| Crystal | Case | Method | Nearest-neighbour Cl–Co spacing (minimum) [Å] | Nearest-neighbour Cl–Si spacing (minimum) [Å] | Δδn (normal expansion, relative to clean GB) [Å] |
|---|---|---|---|---|---|
| Cl substituting for Si at the Σ11 (113)[1-10] symmetric tilt grain boundary in fluorite CoSi2 | 2.13 solute atoms per nm² | r2SCAN | 2.22 | 2.26 | 0.11 |